Simulation summary

MnNi10 (C2/m), uniaxial [010] strain of +1.2% by SevenNet-0 (machine-learned potential) → volume 10.9 A^3/atom
Ti3Ir2NiPb2Si (Amm2) by SevenNet-l3i5 (machine-learned potential) → softest optical mode frequency at q = 0 (negative if unstable) 51.12 1/cm